DFT results

When cubic Np₄S₃O (space group Pm3̄m) is calculated with r²SCAN (remark: doubtful: the cell and its end members may not have kept one structure), the enthalpy of mixing ΔH_mix from the Fm3̄m end members NpS and NpO is 130.3 meV per atom.